- baddeleyite-type HfO2, O monovacancy adjacent to Hf-site Sn, lowest formation energy configuration for each q: HSE06 (remark: its two charges lie on unlike sites or axes; it may have changed its form; not checked against measurements) transition level above the valence band top at -2% biaxial strain in the (001) plane (+2/0) 3.041 eV
- AlN, N-site C adjacent to Al-site B, lowest formation energy configuration for each q: HSE06 (remark: it may have changed its form; not checked against measurements) transition level above the valence band top at -2% biaxial strain in the (001) plane (+2/0) 1.259 eV
- ZnO, Zn-site Bi, lowest formation energy configuration for each q: HSE06 (remark: a charge isn't stable at this strain; not checked against measurements) transition level above the valence band top at -2% biaxial strain in the (001) plane (+3/+2) -0.116 eV
- ordered Hf0.5Zr0.5O2 (No. 7), O-site F, ordered alloy, ground-state structure in each charge state: HSE06 (remark: the supercell may bias an open shell's anisotropy; a charge isn't stable at this strain; not checked against measurements) transition level above the valence band top at -2% biaxial strain in the (001) plane (0/-1) 5.242 eV
- hafnon (HfSiO4), antisite Si on the Hf sublattice, lowest formation energy configuration for each q: HSE06 (remark: the supercell may bias an open shell's anisotropy; it may have changed its form; a charge isn't stable at this strain; not checked against measurements) transition level above the valence band top at -2% biaxial strain in the (001) plane (0/-1) 5.972 eV